| compound | space group | case | expt. | method | remark | result |
|---|---|---|---|---|---|---|
| LiNbO3-type manganese metastannate | - | at 2.5 GPa | - | RPBE | doubtful | density of electronic states g(E) within roughly 0.2 eV on either side of the Fermi level 0.076 states/eV per atom; spin polarization near the Fermi level 78.69 % |
| wurtzite InN | P63mc | -2.25% biaxial strain in the (11-20) plane | unstrained InN (wurtzite, P63mc): band gap 0.7 eV (298 K, approximate) | r²SCAN | doubtful: the gap is so narrow that the bands may be crossed or inverted | theoretical E_g (direct) 0.100 eV |
| Al₈Co₄NiPt₂Ti | Imm2 | +3% biaxial strain parallel to (001), zero out-of-plane strain | - | GGA-PBE | - | density of electronic states g(E) within roughly 0.4 eV on either side of the Fermi level 0.582 states/eV per atom; energy relative to the unstrained structure 24.25 meV atom⁻¹; avg. in-plane stress (+ = tension) 9.307 GPa |
| CN₃Ti₄ | Cmmm | - | - | SevenNet-0 (machine-learned potential) | - | heat of formation -1.61 eV/atom |
| AlInO₅Zn₂ | P6₃/mmc | +2% equibiaxial strain in (0001) | - | r²SCAN | - | lowest ω_opt(Γ) (< 0 if imaginary) 42.50 cm⁻¹; relative permittivity ε_r (electronic contribution, averaged over directions) 3.833; orientationally averaged refractive index in the long-wavelength limit 1.958; linear birefringence (e-ray index minus o-ray index) -0.046 |
| 1T-hafnium diselenide | P3̄m1 | - | band gap 1.1 eV | GW (G0W0@PBE) | - | theoretical band gap 1.26 eV |
| Ge5C3 | P-43m | -2% uniaxial strain along [001] | - | GFN1-xTB (tight binding) | - | lowest ω_opt(Γ) (< 0 if imaginary) 112.2 cm⁻¹ |
| ordered Nb₀.₅Ta₀.₅Si₂ | Amm2 | - | - | GGA-PBEsol | - | density of electronic states g(E) within roughly 0.2 eV on either side of the Fermi level 0.416 states/eV per atom |
| iron (Fe) | I4/mmm | - | Fe (fcc, Fm-3m): ordered moment 0.7 μB (for Fe, metastable fcc phase) | r²SCAN | - | density of electronic states g(E) within roughly 0.4 eV on either side of the Fermi level 1.064 states/eV per atom; maximum spin magnetic moment on a single atom 2.399 μ_B |
| ordered AlAs₀.₂Sb₀.₈ | R3m | - | - | PET-OMAD-S (machine-learned potential) | - | elastic tensor component C44 26.31 GPa; ν (Hill average) 0.267; estimated Vickers hardness (empirical correlation) 4.464 GPa; longitudinal sound velocity v_l (polycrystalline) 4.729 km s⁻¹; polycrystalline shear wave velocity 2.667 km s⁻¹; Debye temperature from elastic wave velocities 291.4 K |
| ordered InSe₀.₇₅S₀.₂₅ | Pm3̄m | +1.5% strain applied along the [111] axis | - | DFT-LDA | - | density of electronic states g(E) within roughly 0.2 eV on either side of the Fermi level 0.507 states/eV per atom; energy relative to the unstrained structure 0.422 meV atom⁻¹; uniaxial stress (tension positive) 0.526 GPa |
| C₃NbTa₂ | P3̄m1 | at 1.5 GPa | - | PET-MAD-S 1.6 (machine-learned potential) | - | atomic volume 11.1 Å^3/atom |
| scheelite-type hafnium germanate | - | strained +2.25% in shear between [100] and [001] | - | GGA-PBEsol | doubtful: the result may have an error that comes from the set-up or the analysis | m_e* 0.74 m0 |
| FeH₄O₄Pt | P2/m | - | - | optB86b-vdW | doubtful: it includes the strain energy of another functional's geometry | heat of formation -0.65 eV/atom |
| MnFePd3Ni3 | P4mm | -0.5% biaxial strain in the (001) plane | - | MACE-MPA-0 (machine-learned potential) | - | energy relative to the unstrained structure 0.343 meV atom⁻¹; avg. in-plane stress (+ = tension) -0.863 GPa |
| Ga₂InMn₃Ni₆ | P3̄m1 | -1.2% equibiaxial strain in (0001) | - | GGA-PBE | - | density of electronic states g(E) within roughly 0.4 eV on either side of the Fermi level 0.677 states/eV per atom; spin polarization near the Fermi level -27.42 %; maximum spin magnetic moment on a single atom 3.316 μ_B; energy relative to the unstrained structure 3.452 meV atom⁻¹; avg. in-plane stress (+ = tension) -3.594 GPa |